Crystal & Symmetry & Theory & Remark & Net magnetic moment [μB/atom] \\
\hline
HfPdGe & Pnma, orthorhombic & r²SCAN+rVV10 & - & 0.00 \\
Sc3PdO & Pm-3m, cubic & r2SCAN meta-GGA & the magnetic order is undecided & 0.27 \\
Zn3BN3 & P63/mmc, hexagonal & r²SCAN+rVV10 & - & 0.00 \\
RaRh4Ge3 & P4/mmm, tetragonal & r2SCAN meta-GGA & - & 0.00 \\
zirconium tetrabromide & Pca21, orthorhombic & r²SCAN+rVV10 & - & 0.00 \\
α-hafnium & - & r2SCAN meta-GGA & - & 0.00 \\
TlYO3 & R-3 & r2SCAN meta-GGA & - & 0.00 \\
OsPt3B & R-3m, rhombohedral & r2SCAN meta-GGA & - & 0.00 \\